crystal; symmetry; case; method; remark; calculated band gap Eg [eV]
Cu2 Se3 Si1; #9; +3% isotropic strain within the (100) plane; r2SCAN; -; 0.46
H2 La1 O4 Yb1; #6; -1.6% isotropic strain within the (100) plane; r2SCAN; 4f levels left out; 4.41